Computed values

Bi2Br9CsRb2 (space group P-3m1) by r2SCAN+rVV10 → ΔE(VB1–VB2) 0.54 eV
EuMg2Sb2 (space group P-3m1) by r2SCAN+U → mean atomic spin moment of europium including its induced spin density 6.98 Bohr magnetons
PrFeGe3 (space group I4mm) by r2SCAN → minimum Fe–Ge interatomic distance 2.29 angstrom, minimum Pr–Ge interatomic distance 3.15 angstrom
AsLa2O2 (space group I4/mmm) by r2SCAN → density of states at the Fermi level 0.21 per eV per atom